{"formula": "α-cristobalite SiO2(101) slab with single (Q3) silanols at a coverage of 4.9 nm⁻²", "case": "surface O atom (bonded to H and Si, and to Hf of the adsorbate; 0.2 Å below the adsorbate-free surface's top heavy atom) beside the adsorbed product of the step B-O-H* + Hf(NMe2)4 → B-O-Hf(NMe2)3* + HNMe2 (earlier: BCl3 binds at O-H and loses Cl as HCl, then H2O replaces the grafted group's Cl with OH, releasing HCl (twice)), θ = 0.61 nm⁻²", "xc": "HSE06 ΔSCF on r²SCAN+rVV10 geometries", "remark": "its lab check passed, but had no case like this; the product may have lower forms", "core-level O 1s binding energy (from the vacuum level of the adsorbate-free surface, calibrated to one measured line) [eV]": 538.68, "core-level O 1s binding-energy shift (relative to the substrate's own line) [eV]": 0.72}
{"formula": "(0001)-oriented α-Al2O3 with its surface hydroxylated to 15.3 bridging OH per nm²", "case": "surface O atom (bonded to H and Al, and to P of the adsorbate; donating 2 H bonds to O; 0.5 Å above the adsorbate-free surface's top heavy atom) beside intact adsorbed PF5, θ = 0.73 nm⁻²", "xc": "PBEsol ΔSCF on r²SCAN+rVV10 geometries", "remark": "its lab check passed, but had no case like this; at best metastable, as a reacted form is lower; a bond of the surface opens", "core-level O 1s binding energy (from the vacuum level of the adsorbate-free surface, calibrated to one measured line) [eV]": 536.91, "core-level O 1s binding-energy shift (relative to the substrate's own line) [eV]": 2.57}
{"formula": "clean anatase TiO2(101) surface", "case": "O atom (in ClMoO2; bonded to Mo) of the adsorbed product of the step MoO2Cl2 → MoO2Cl* + Cl*, θ = 0.86 nm⁻²", "xc": "HSE06 ΔSCF on r²SCAN+rVV10 geometries", "remark": "its lab check passed, but had no case like this; the product may have lower forms", "core-level O 1s binding energy (from the vacuum level of the adsorbate-free surface, calibrated to one measured line) [eV]": 536.97, "core-level O 1s binding-energy shift (relative to the substrate's own line) [eV]": 1.32}
{"formula": "bare monoclinic HfO2(-111)", "case": "surface O atom (bonded to 2 Hf, and to B of the adsorbate; level with the adsorbate-free surface's top heavy atom) beside reacted B2H6 (rearranged), coverage 0.76 per nm²", "xc": "HSE06 ΔSCF on r²SCAN+rVV10 geometries", "remark": "its lab check passed, but had no case like this; other products may be lower", "core-level O 1s binding energy (from the vacuum level of the adsorbate-free surface, calibrated to one measured line) [eV]": 536.17, "core-level O 1s binding-energy shift (relative to the substrate's own line) [eV]": 0.69}
{"formula": "amorphous InGaZnO4 with 6.9 OH per nm²", "case": "surface O atom (bonded to H and Ga, and to W of the adsorbate; donating an H bond to O; 1.4 Å below the adsorbate-free surface's top heavy atom) beside the adsorbed product of the step O-WF5* + H2O → O-WF4(OH)* + HF (earlier: WF6 binds at O-H and loses F as HF), coverage 0.86 per nm²", "xc": "PBEsol ΔSCF on r²SCAN+rVV10 geometries", "remark": "its lab check passed, but had no case like this; one small patch, and a learned potential made the glass; the surface is metastable, as it has a lower form; the product may have lower forms", "core-level O 1s binding energy (from the vacuum level of the adsorbate-free surface, calibrated to one measured line) [eV]": 536.91, "core-level O 1s binding-energy shift (relative to the substrate's own line) [eV]": 2.27}
{"formula": "amorphous Ta2O5 with 4.7 OH per nm²", "case": "surface O atom (bonded to H and Ta; donating an H bond to O; 1.2 Å below the surface's top heavy atom; one of 3 alike)", "xc": "r²SCAN ΔSCF on r²SCAN+rVV10 geometries", "remark": "its lab check passed, but had no case like this; one small patch, and a learned potential made the glass; the surface is metastable, as it has a lower form", "core-level O 1s binding energy (from the vacuum level, calibrated to one measured line) [eV]": 535.55, "core-level O 1s binding-energy shift (relative to the substrate's own line) [eV]": 0.32, "initial-state part of the O 1s shift (relative to the substrate's own line) [eV]": -0.50, "final-state (screening) part of the O 1s shift (relative to the substrate's own line) [eV]": 0.82}
{"formula": "Ir(111), with a quarter layer of O in fcc hollows (2×2)", "case": "surface O atom (bonded to H and 2 Ir; donating an H bond to I; 0.5 Å above the adsorbate-free surface's top heavy atom) beside reacted HI (split into I (on Ir) and H (on O)), coverage 0.98 per nm²", "xc": "RPBE ΔSCF on r²SCAN+rVV10 geometries", "remark": "its lab check passed, but had no case like this; other products may be lower", "core-level O 1s binding energy (from the Fermi level, calibrated to one measured line) [eV]": 530.70}
{"formula": "amorphous ZrO2 between TiN(001) electrodes", "case": "O atom (bonded to 2 Zr at 1.94 to 2.02 Å with an angle of 110°; 3.8 Å into the amorphous ZrO2 from the electrode's outer plane) in a stack", "xc": "LAK ΔSCF on r²SCAN geometries", "remark": "atoms' shifts narrowly missed their lab check; one small model of the interface; the stack has a lower, rebuilt form; the oxide's binding energies are probably too high", "core-level O 1s binding energy (from the Fermi level, calibrated to one measured line) [eV]": 529.88}
{"formula": "gaseous trifluoroacetylacetone (enol) (Htfac)", "case": "O atom (bonded to C; accepting an H bond from O), molecule in isolation", "xc": "RPBE ΔSCF on r²SCAN+rVV10 geometries", "core-level O 1s binding energy (from the vacuum level, calibrated to one measured line) [eV]": 537.88, "core-level O 1s binding-energy shift (relative to O bonded to 2 H in gaseous H2O) [eV]": -2.02}
{"formula": "(110) surface of molybdenum with a 2×1 superstructure of oxygen in threefold hollows at half-monolayer coverage", "case": "O atom (in C6H15O3Si; bonded to C and Si, and to Mo of the surface) of reacted Si(OEt)4 (split into C6H15O3Si (on Mo and O) and C2H5O (on Mo)), θ = 0.89 nm⁻²", "xc": "RPBE ΔSCF on r²SCAN+rVV10 geometries", "remark": "its lab check passed, but had no case like this; other products may be lower", "core-level O 1s binding energy (from the Fermi level, calibrated to one measured line) [eV]": 532.69}
{"formula": "Si(111):H with a single H on every topmost Si atom", "case": "O atom (bonded to 2 Si of the surface) of reacted N2O (split into N2 (with no bond to the surface) and O (on Si)), θ = 0.87 nm⁻²", "xc": "HSE06 ΔSCF on r²SCAN+rVV10 geometries", "remark": "other products may be lower", "core-level O 1s binding energy (from the vacuum level of the adsorbate-free surface, calibrated to one measured line) [eV]": 535.72}
{"formula": "hydroxyl-covered monoclinic ZrO2(-111) with a bridging OH density of 4.5 × 10¹⁴ cm⁻²", "case": "O atom (in C4H10O3P; bonded to P, and to Zr of the surface) of reacted BuPO3H2 (split into C4H10O3P (on Zr) and H (on O)), θ = 0.75 nm⁻²", "xc": "r²SCAN ΔSCF on r²SCAN+rVV10 geometries", "remark": "its lab check passed, but had no case like this; other products may be lower", "core-level O 1s binding energy (from the vacuum level of the adsorbate-free surface, calibrated to one measured line) [eV]": 536.00, "core-level O 1s binding-energy shift (relative to the substrate's own line) [eV]": 1.34, "initial-state part of the O 1s shift (relative to the substrate's own line) [eV]": 0.36, "final-state (screening) part of the O 1s shift (relative to the substrate's own line) [eV]": 0.98}
{"formula": "(001)Ge/HfO2 structure", "case": "mean line of the regular O atoms inside the amorphous HfO2 in a stack", "xc": "HSE06 ΔSCF", "remark": "one small model of the interface", "core-level O 1s binding energy (from the valence band maximum of Ge, calibrated to one measured line) [eV]": 529.29}
{"formula": "pristine tungsten (110) substrate", "case": "O atom (in C5O5W; bonded to C, and to 2 W of the surface) of reacted W(CO)6 (split into C5O5W (on W) and CO (on W)), θ = 0.88 nm⁻²", "xc": "PBEsol ΔSCF on r²SCAN+rVV10 geometries", "remark": "its lab check passed, but had no case like this; other products may be lower", "core-level O 1s binding energy (from the Fermi level, calibrated to one measured line) [eV]": 531.57}
{"formula": "amorphous HfO2 and amorphous SiO2 between TiN(001) electrodes with 1.7 more O per nm²", "case": "mean line of the regular O atoms 3 to 5.5 Å from the metal in the amorphous SiO2 in a stack", "xc": "PBEsol ΔSCF on r²SCAN geometries", "remark": "one small model of the interface; the oxide's binding energies are probably too high", "core-level O 1s binding energy (from the Fermi level, calibrated to one measured line) [eV]": 532.59}
{"formula": "bare Cu(111)", "case": "O atom (in ClMoO2; bonded to Mo, and to Cu of the surface; one of 2 alike) of the adsorbed product of the step MoO2Cl2 → MoO2Cl* + Cl*, coverage 1.14 per nm²", "xc": "r²SCAN ΔSCF on r²SCAN+rVV10 geometries", "remark": "its lab check passed, but had no case like this; the product may have lower forms", "core-level O 1s binding energy (from the Fermi level, calibrated to one measured line) [eV]": 530.05}